r²SCAN+rVV10 gives the neutral Ag vacancy (VAg) in monoclinic Na4AgCl6 (sodium silver chloride) (Cc) a M_tot(with vacancy) − M_tot(pristine) of 1 μB.
r²SCAN+rVV10 gives the neutral Ag vacancy (VAg) in trigonal Ba4Ag2As2SeS (P-3m1) a M_tot(with vacancy) − M_tot(pristine) of 0.00 μB.
DFT (r2SCAN) predicts that the neutral N vacancy (VN) in tetragonal CsZr2N3 (cesium zirconium nitride) (I4/mmm) has a M_tot(with vacancy) − M_tot(pristine) of 0.00 μB.
DFT (r2SCAN) predicts that the neutral Mn vacancy (VMn) in orthorhombic Mn2Pt5Cu intermetallic (Cmmm) has a M_tot(with vacancy) − M_tot(pristine) of -4.84 μB.
DFT (r2SCAN) predicts that the neutral N vacancy (VN) in trigonal MgB16N16 (P3m1) has a M_tot(with vacancy) − M_tot(pristine) of 0.00 μB.
DFT (r2SCAN) gives the neutral C vacancy (VC) in hexagonal W3Re2C4 (tungsten rhenium carbide) (P63/mmc) a M_tot(with vacancy) − M_tot(pristine) of 0.00 μB.
r²SCAN+rVV10 gives the neutral O vacancy (VO) in cubic Ba2BiAlO6 (barium bismuth aluminum oxide) (Fm-3m) a M_tot(with vacancy) − M_tot(pristine) of 0.00 μB.
DFT (r2SCAN) predicts that the neutral N vacancy (VN) in hexagonal Ti3GeN2 (P63/mmc) has a M_tot(with vacancy) − M_tot(pristine) of 0.00 μB.
DFT (r2SCAN) gives the neutral O vacancy (VO) in Sm2Ir2O7 pyrochlore (remark: 4f moments left out) a M_tot(with vacancy) − M_tot(pristine) of 0.54 μB.
r²SCAN+U predicts that the neutral O vacancy (Vac(O)) in tetragonal SrV4O9 (strontium vanadium oxide) (P4/n) has a M_tot(with vacancy) − M_tot(pristine) of 0.00 μB.
DFT (r2SCAN) gives the neutral Mn vacancy (VMn) in tetragonal MnRuGa2 intermetallic (I4/mmm) a M_tot(with vacancy) − M_tot(pristine) of 4.45 μB.
r²SCAN+rVV10 predicts that the neutral S vacancy (VS) in rhombohedral La2OS2 (R-3m) has a M_tot(with vacancy) − M_tot(pristine) of 0.00 μB.
r²SCAN+U predicts that a neutral O vacancy in LiVO3 (Pca21) has a M_tot(with vacancy) − M_tot(pristine) of 2 μB.
DFT (r2SCAN) gives the neutral O vacancy (VO) in rhombohedral LuCuO2 (lutetium copper oxide) (R-3m) a M_tot(with vacancy) − M_tot(pristine) of 0.00 μB.
r²SCAN+rVV10 predicts that a neutral Ag vacancy in Na2AgAs (Cmcm) has a M_tot(with vacancy) − M_tot(pristine) of 0.97 μB.
DFT (r2SCAN) gives the neutral Al vacancy (Vac(Al)) in cubic Sm3Al3V2O12 (samarium aluminum vanadium oxide) (Ia-3d) (remark: 4f moments left out) a M_tot(with vacancy) − M_tot(pristine) of -3 μB.
DFT (r2SCAN) predicts that the neutral N vacancy (VN) in cubic LaBe3N3 (lanthanum beryllium nitride) (Pm-3n) has a M_tot(with vacancy) − M_tot(pristine) of 1 μB.
r²SCAN+rVV10 predicts that the neutral Te vacancy (VTe) in rhombohedral KBa7Bi3Te3 (potassium barium bismuth telluride) (R3) has a M_tot(with vacancy) − M_tot(pristine) of 0.00 μB.
r²SCANh gives the neutral Se vacancy (VSe) in triclinic Na3LiMo6Se8 (sodium lithium molybdenum selenide) (P-1) a M_tot(with vacancy) − M_tot(pristine) of 0.00 μB.
hybrid DFT (HSE06) predicts that a neutral O vacancy in calcite-type AlBO3 (R-3c) has a M_tot(with vacancy) − M_tot(pristine) of 0.00 μB.
DFT (r2SCAN) predicts that a neutral O vacancy in La2Ir2O7 (Imma) has a M_tot(with vacancy) − M_tot(pristine) of 0.20 μB.
r²SCAN+rVV10 predicts that a neutral S vacancy in Nd2GeS (C2/c) (remark: 4f moments left out) has a M_tot(with vacancy) − M_tot(pristine) of 0.00 μB.
DFT (r2SCAN) predicts that a neutral Cd vacancy in Li2CdSnS4 (Pmn21) has a M_tot(with vacancy) − M_tot(pristine) of 0.00 μB.
DFT (PBEsol) gives the neutral Ge vacancy (VGe) in MAX-phase Cr2GeC a M_tot(with vacancy) − M_tot(pristine) of 0.90 μB.